Simulation summary

| Crystal | System | Theory | Remark | Adsorption energy before reaction (negative if bound) [eV] | Reaction energy relative to the separated reactants [eV] |
|---|---|---|---|---|---|
| α-quartz SiO2(0001) carrying 9.7 F per nm² | etch step (*O)2SiF2 + CF3(g) → (*O)SiF2(CF3) + *O• (CF3• breaking the Si-O back bond, from the Si side), 1.44 nm² surface cell | ωB97M-V//r²SCAN+rVV10 | not checked against measurements | -0.16 | 2.41 |